DFT results

Calculations on the (111) surface of Ti3Te [#221] (14.1 Å thick) with r²SCAN+SOC yield a surface formation energy of 1.29 J m⁻². Calculations on the (0001) surface of Pt2AuTe3 [#164] (5.1 Å thick) with hybrid DFT (HSE06) (remark: doubtful: it includes the strain energy of another functional's geometry) yield a surface formation energy of 0.19 J m⁻². Calculations on the (110) surface of RhNi4Cu4 [#139] (10.7 Å thick) with DFT-PBEsol yield a surface formation energy of 2.15 J m⁻². Calculations on the (010) surface of HgZnS2 [Pna21] (15.9 Å film) with DFT-PBEsol yield a surface formation energy of 0.33 J m⁻². Calculations on the (10-10) surface of MnIr3Al2 [#164] (14.7 Å thick) with DFT-PBEsol yield a surface formation energy of 2.65 J m⁻². With DFT (r2SCAN), we obtain for the (110) surface of Mg2TaN3 [#15] (14.9 Å thick) a surface formation energy of 1.61 J m⁻². Calculations on the (110) surface of Ca3Pt4Ga2 [#12] (7.8 Å thick) with DFT (LDA) (remark: doubtful: it includes the strain energy of another functional's geometry) yield a surface formation energy of 1.24 J m⁻². With DFT (r2SCAN), we obtain for the (001) surface of LiCaAs [#62] (3.9 Å thick) a surface formation energy of 0.77 J m⁻². With DFT-PBEsol, we obtain for the (001) surface of baryte (barium sulphate) (10.7 Å thick) a surface formation energy of 0.35 J m⁻². With DFT (LDA), we obtain for the (010) surface of HfTa2C2 [#71] (8.6 Å thick) (remark: doubtful: it includes the strain energy of another functional's geometry) a surface formation energy of 2.59 J m⁻². With DFT (r2SCAN), we obtain for the (100) surface of Sr2CdPAs [#36] (8.7 Å thick) a surface formation energy of 0.95 J m⁻². With HSE12, we obtain for the (100) surface of Pd5Au [C2/m] (4.5 Å film) (remark: doubtful: it includes the strain energy of another functional's geometry) a surface formation energy of 1.22 J m⁻². With vdW-DF-C09, we obtain for the (100) surface of Y4CoAg [#15] (8.1 Å thick) (remark: doubtful: it includes the strain energy of another functional's geometry) a surface formation energy of 1.42 J m⁻². Calculations on the (100) surface of ordered Sn0.8Ge0.2Te [#79] (9.8 Å thick) with DFT-PBEsol yield a surface formation energy of 0.32 J m⁻². With r²SCAN+SOC, we obtain for the (001) surface of Nb4Ru5Ir [P-1] (12.2 Å film) a surface formation energy of 2.81 J m⁻². With r²SCAN+SOC, we obtain for the (110) surface of Au3Cu2Ge [#123] (8.8 Å thick) (remark: doubtful: it includes the strain energy of another functional's geometry) a surface formation energy of 0.91 J m⁻². With HISS, we obtain for the (100) surface of La3Cu [Imm2] (3.6 Å film) (remark: doubtful: it includes the strain energy of another functional's geometry) a surface formation energy of 0.89 J m⁻². Calculations on the (110) surface of LiMoOsAl [#216] (8.5 Å thick) with MACE-MPA-0 (machine-learned potential) yield a surface formation energy of 1.85 J m⁻². With DFT (r2SCAN), we obtain for the (010) surface of In2AlSb3 [#8] (8.6 Å thick) (remark: doubtful: it includes the strain energy of another functional's geometry) a surface formation energy of 0.40 J m⁻². Calculations on the (010) surface of ZrCuGaSe3 [#63] (13.4 Å thick) with DFT (r2SCAN) yield a surface formation energy of 0.13 J m⁻². Calculations on the (010) surface of La2ZnIrO6 [#14] (11.5 Å thick) with hybrid DFT (HSE06) yield a surface formation energy of 1.27 J m⁻². With MACE-MPA-0 (machine-learned potential), we obtain for the (010) surface of YScO4 [Cm] (8.9 Å film) a surface formation energy of 1.11 J m⁻². Calculations on the (001) surface of WRh3 [Pmmn] (14.2 Å film) with DFT-PBEsol yield a surface formation energy of 2.80 J m⁻². Calculations on the (11-20) surface of ScBN2 [#156] (4.6 Å thick) with DFT (r2SCAN) yield a surface formation energy of -0.28 J m⁻².